Simulation summary

| crystal | symmetry | case | theory | remark | result |
|---|---|---|---|---|---|
| product complex of the gas-phase ligand exchange Rh(hfac)(CO)2 + SiH(CH3)3 → RhH(CO)2 + Si(CH3)3(OC(CF3)(CHC(CF3)(O))) | - | singlet; hfac: hexafluoroacetylacetonate | r2SCAN-D4//ωB97X-D3(BJ) | not checked against measurements | enthalpy at 298 K relative to the separated reactants 23.5 kJ/mol |
| amorphous silicon nitride with excess silicon and 13 at.% incorporated H (SiN:H, simulated as Si52N56H16) | - | reaction Si-H + H2 → Si-H + H2 of one molecule with one Si-H bond, at one 1.48 Å bond picked as typical, with the attacked Si bonded to 1 H and 3 N, and the leaving H to 1 Si, before the molecule comes | r2SCAN+rVV10 | the glass is a bond-switching model | Bader charge of the attacked Si 2.99 e; Bader charge of the leaving H -0.67 e |
| the aqueous cleavage of the Si-N bond of Si(NH2)(OH)2-N(SiH3)2 (a cluster model of silicon nitride) by H2F3⁻ | - | 3 further explicit waters, etchant at 1 mol/L, associative path | ωB97M-V/C-PCM//B3LYP-D4 | this method missed its lab check | Gibbs energy of the third intermediate relative to the separated reactants (adduct, 25 °C) -19.1 kJ/mol; Gibbs energy of the product complex relative to the separated reactants (25 °C) -62.0 kJ/mol |
| amorphous InGaZnO_x (In/Ga/Zn molar ratio 4/1/1) | - | O atom (neighbours In at 2.14 Å (which has 5 O), In at 2.20 Å (6 O), In at 2.26 Å (6 O), In at 2.27 Å (5 O); 3.6 Å from the defect) at an O vacancy (charge +2; the missing O was bonded to 3 In; nearest metals In at 2.3 Å, In at 2.4 Å, In at 2.8 Å, In at 3.6 Å and In at 3.6 Å) | r2SCAN with half a core hole | such values missed their lab check; a learned potential made the glass; includes a lasting rearrangement of the glass | shift of the onset of the O K-edge absorption (relative to the same atom without the defect) -0.41 eV; shift of the centroid of the O K-edge absorption (relative to the same atom without the defect) -0.22 eV |
| reaction Rh(EtCp)(chd)* → Rh(EtCp)* + chd* on Rh(111) precovered with 5.7 NH per nm² | - | 1.57 nm² cell, chd: 1,3-cyclohexadiene | optB88-vdW//rev-vdW-DF2 | the same calculation in rev-vdW-DF2 missed its lab check on clean surfaces' barriers; the path may rise further; a lower path may have been missed; only an estimate, as no saddle converged | activation barrier from the adsorbed reactant 1.58 eV; energy of the transition state relative to the gas-phase reactant 0.36 eV |
| clean In0.5Ga0.5As(110) | - | surface As atom (bonded to 2 Ga and In, and to C of the adsorbate; 0.4 Å below the adsorbate-free surface's top heavy atom) beside intact adsorbed hexafluoroacetylacetone (enol), coverage 0.69 per nm² | HSE06 ΔSCF on r2SCAN+rVV10 geometries | its lab check passed, but had no case like this; the alloy is an ordered stand-in | core-level As 3d5/2 binding-energy shift (relative to the substrate's own line) 0.77 eV |
| zinc blende Si0.5Ge0.5 | F-43m | Pd-on-Si substitution, an ordered alloy, charge -1, spin 1/2, about C1 symmetry, nucleus: Si with 4 Ge at 2.40 to 2.41 Å, 3.79 Å from the atom with the most spin | HSE06 hybrid DFT | not the lowest state that a search found; the ground state is unsure; sensitive to the k-mesh; rough, as it's sensitive to the k-mesh; the isotropic part lacks core polarization | principal ²⁹Si hyperfine value (smallest in size) -31.8 MHz; principal ²⁹Si hyperfine value (middle in size) -33.9 MHz; principal ²⁹Si hyperfine value (largest in size) -45.9 MHz |
| amorphous HfF4 | - | ligand transfer F* + HBr → Br* + HF, which hands Br to a top Hf atom (originally bonded to 6 F), 1.39 nm² cell | r2SCAN+rVV10 | this method missed its lab check on barriers; one site of one small amorphous model | activation barrier (from the adsorbed state) 0.35 eV; transition-state energy (relative to the separated reactants) -0.18 eV; reverse barrier (from the adsorbed products) 0.25 eV; overall barrier (largest rise from any state to a later one, desorption included) 0.70 eV |
| atomic O adsorbed on Al/Rh-terminated RhAl(110) precovered with 6.9 Al(CH3) per nm² | - | 1.01 nm² cell | optB88-vdW//rev-vdW-DF2 | the same calculation in rev-vdW-DF2 missed its lab check on clean surfaces; an adsorbed state may be short-lived | formation energy (against H2O(g) and H2(g)) 0.48 eV; change in adsorption energy from the clean surface (positive if weaker) 1.21 eV |
| hydroxylated h-La2O3(0001) with 10.0 OH/nm² | - | reaction O-TaCl4* + H2O → O-TaCl3(OH)* + HCl (co-reactant's ligand exchange; following O-H* + TaCl5 → O-TaCl4* + HCl; the grafted Ta is bonded to two O of the surface; one surface proton has also moved), 1.20 nm² cell | transition-state theory on HSE06-D3(BJ)//r2SCAN+rVV10 | r2SCAN+rVV10 missed its lab check on barriers; a lower path may exist; the products lie above the transition state; the saddle may be that of another motion | log10 of the rate constant of crossing the barrier in s⁻¹ (from the adsorbed state, 300 °C) 7.9; log10 of the rate constant of crossing the barrier in s⁻¹ (from the adsorbed state, 400 °C) 8.8 |
| aqueous cleavage of the Si-H bond of Si-H at a corner of a ten-atom cage cut from silicon and capped with H, as on a (111) face (a cluster model of silicon) by HF with H3O⁺ | - | 3 further explicit waters, etchant at 1 mol/L, its parts already together, direct path with no adduct | ωB97M-V/SMD//B3LYP-D4 | this method missed its lab check | Gibbs energy barrier at 25 °C (largest rise from the reactants or any minimum reached first) 143.0 kJ/mol; log10 of the Eyring rate per bond in s⁻¹ (25 °C, 1 mol/L of preassociated etchant) -12.3 |
| ordered Mg0.75Cd0.25Te | P-43m | Sc-on-Cd substitution, an ordered alloy | DD-RSH-CAM | spin-orbit coupling matters here, and is left out; less sure for a partly filled d or f shell; this method missed its lab check | transition level above valence band (+1/0) 2.43 eV; transition level below conduction band (+1/0) 0.93 eV |
| h-BN-like ZnO with 4.17% Ga and 2.08% compensating vacancies on the cation sublattice, constrained to be planar | - | stress-free, one quasi-random Zn45Ga2O48 cell | HSE06 on r2SCAN+rVV10 geometries | not checked against measurements | highest filled level relative to the wurtzite phase's (aligned at the anions) -0.20 eV; lowest empty level relative to the wurtzite phase's (aligned at the anions) 0.04 eV |
| gas-phase proton-transfer reaction SiCl(CH3)3 + PH3 → CH3Si(CH3)2PH2 + HCl | - | - | PBE0-D3(BJ)//ωB97X-D3(BJ) | the same calculation in ωB97M-V missed its lab check on activation energies | transition-state enthalpy at 298 K (relative to the separated reactants, singlet path, step 2 of 2) 133.0 kJ/mol |
| (101) surface of α-cristobalite SiO2 with a single-silanol density of 4.9 nm⁻² | - | F atom (bonded to Si of the surface) of adsorbed atomic F, coverage 0.61 per nm² | r2SCAN ΔSCF on r2SCAN+rVV10 geometries | not checked against measurements; at best metastable, as a reacted form is lower; a bond of the surface opens | core-level F 1s binding-energy shift (relative to F bonded to H in gaseous HF) -1.98 eV; initial-state part of the F 1s shift (relative to F bonded to H in gaseous HF) 0.20 eV; final-state (screening) part of the F 1s shift (relative to F bonded to H in gaseous HF) -2.18 eV |
| 6-coordinate surface site on α-AlF3(01-12) | - | ligand transfer F* + SiHCl(CH3)2 → H* + SiFCl(CH3)2, which hands H to a top Al atom (originally bonded to 6 F), 1.92 nm² cell | ωB97M-V//r2SCAN+rVV10 | r2SCAN+rVV10 missed its lab check on barriers; a higher saddle may lie on the way; a lower path may exist; the barrier may be largely the molecule's release from another site | activation barrier (from the adsorbed state) 1.07 eV; transition-state energy (relative to the separated reactants) -0.03 eV; reverse barrier (from the adsorbed products) 0.95 eV; overall barrier (largest rise from any state to a later one, desorption included) 1.57 eV |
| NiAl (nickel monoaluminide) | Pm-3m | adsorbed atomic F on the (110) surface, unreconstructed, with the step along [1-11], on the vicinal (5 4 -1) surface with terraces 10.5 Å wide, one F per 9.9 Å of step, with F in the terrace's middle, bonded to 1 Al of the terrace | DFT (PBEsol) | converged only to about 0.04 eV | change in the work function from the clean surface's 0.45 eV |
| GaAs (gallium arsenide) | - | S-on-As substitution next to a vacancy on the Ga sublattice, charge 0, spin 1, about Cs symmetry, nucleus: As with 4 Ga at 2.45 to 2.48 Å, 4.09 Å from the atom with the most spin, mean of 2 alike | DD-PBE0 on HSE06 geometries | the ground state is unsure | quadrupole coupling eQVzz/h of ⁷⁵As 14.0 MHz; net spin on the atom (in its Voronoi cell) 0.046 electrons |
| α-bismuth selenide | - | Rh-on-Bi substitution, with the pure elements as reservoirs | r2SCAN+rVV10 with HSE06 band edges | not checked against measurements | formation energy with Fermi level in mid gap 0.75 eV; most stable charge with Fermi level in mid gap 0.00 e |
| amorphous GaZnO_x (Ga/Zn = 5/1) | - | Ga atom (with a share of the trapped electrons; neighbours O at 1.92, 1.94 and 1.97 Å; nearest metal Ga at 2.48 Å; 1.56 Å from the defect) at an O vacancy with one H 2.9 Å away (charge -1; as H on metal; the missing O was bonded to 3 Ga; the metals nearest to the vacant site are Ga at 1.6 Å, Ga at 1.6 Å, Ga at 2.1 Å, Ga at 3.4 Å and Ga at 3.4 Å) | r2SCAN ΔSCF | not checked against measurements; a learned potential made the glass; metals trap two of the electrons; without the cell's charged background, about 0.2 eV higher per unit of positive charge | core-level Ga 2p binding-energy shift (relative to its element's mean in the defect-free film) -0.57 eV |
| amorphous InGaZnO_x (In/Ga/Zn molar ratio 2/1/1) | - | O atom (neighbours Ga at 1.91 Å (which has 4 O), Zn at 1.96 Å (4 O), In at 2.24 Å (6 O), In at 2.33 Å (6 O); 2.3 Å from the defect) at an O vacancy (charge +2; the missing O was bonded to 1 In and 2 Ga; nearest metals In at 2.0 Å, Ga at 2.6 Å, Ga at 2.7 Å, Zn at 3.1 Å and Zn at 3.3 Å), 1 eV broadening, energy scale calibrated to ZnO's measured peak | r2SCAN with a full core hole | such values missed their lab check; a learned potential made the glass | onset of the O K-edge absorption (where the cross-section reaches 0.25 Mb) 531.59 eV; centroid of the O K-edge absorption (over 528 to 548 eV) 538.64 eV; peak energy of the O K-edge absorption (1st of 4 peaks) 533.1 eV; peak energy of the O K-edge absorption (2nd of 4 peaks) 538.9 eV; peak energy of the O K-edge absorption (3rd of 4 peaks) 541.3 eV; peak energy of the O K-edge absorption (4th of 4 peaks) 545.9 eV |
| ZrSSe (S-Zr-Se from the bottom) on SnS2 bilayer in AbC BcA stacking | - | sites lettered from the bottom, anions in capitals, strained to a common lattice | optB86b-vdW | not checked against measurements; sensitive to the choice of valence shells | energy relative to AbC AbC stacking 19.75 meV per unit cell; interlayer spacing between the facing atomic planes 3.035 Å |
| TiSi2 | Cmcm | Al on Ti's site | r2SCAN meta-GGA | not checked against measurements | solution energy (against bulk Al and bulk Ti) 3.84 eV |
| a-HfAl2O5 | - | reaction Al-O + H2 → Al-H + H-O of one molecule with one Al-O bond, at one 1.73 Å bond picked for a low product, with the attacked Al bonded to 4 O, and the leaving O to 3 Al at angles of 116° and 125° to the bond | r2SCAN+rVV10 | a learned potential made the glass; the attacked bond doesn't fully break | zero-point correction to the transition-state energy (relative to the free gas and the empty glass) 0.12 eV |